| crystal | space group | case | functional | remark | calculated smallest direct gap [eV] | experiment |
|---|---|---|---|---|---|---|
| K2TeCl6 | Fm-3m | on the lattice of Tl2TeCl6 | HSE06@PBE | - | 3.403 | - |
| LiNbO2 (lithium niobite) | P63/mmc | - | HSE06@PBE | - | 2.380 | - |
| Ge2As2Te5 | P-3m1 | under uniaxial strain of +1% in the [11-20] direction | rev-vdW-DF2 | - | 0.334 | - |
| Li2TaNbO6 | C2 | - | DFT (LDA) | - | 3.710 | - |
| ZrOS (zirconium oxide sulfide) | P-4m2 | at 10 gigapascals | GW (G₀W₀@PBE) | - | 2.756 | - |
| Al2Te3 (dialuminum tritelluride) | P61 | at 2 gigapascals | HSE06@PBE | - | 2.002 | Al2Te3 (hexagonal, P63mc) at ambient pressure: band gap = 2.2 eV |
| PbZrO3 | Pm-3m | at 5 GPa | hybrid DFT (HSE06) | - | 3.484 | - |
| AgInBr2 (silver indium bromide) | P-3m1 | +1.5% (0001) biaxial strain | B3LYP | - | 2.908 | - |
| NbS2I2 | - | 2D slab | HSE06@PBE | - | 2.433 | - |
| InGaSSe | R3m | +1.6% biaxial strain parallel to (0001), zero out-of-plane strain | HSE06@PBE | - | 0.982 | - |
| Cd3SeTe2 | Imm2 | -0.75% (010) biaxial strain | WC | - | 0.524 | - |
| InF3 (indium trifluoride) | Fm-3m | keeping the BiF3 lattice | DFT (r2SCAN) | doubtful: the gap is so narrow that the bands may be crossed or inverted | 0.824 | unstrained InF3 (R-3c): band gap = 8.2 eV |
| α-caesium chloride | - | - | revPBE | - | 5.479 | band gap = 8.3 eV (CsCl type, mostly low-temperature values) |
| BaPb2As2O8 | P1 | -1% (010) biaxial strain | PBE0@PBE | - | 5.800 | - |
| antifluorite potassium chlorostannate | - | - | PBEsol+D3 | - | 2.389 | - |
| MgTe3 (magnesium telluride) | P-421m | - | HSE06@PBE | - | 1.134 | - |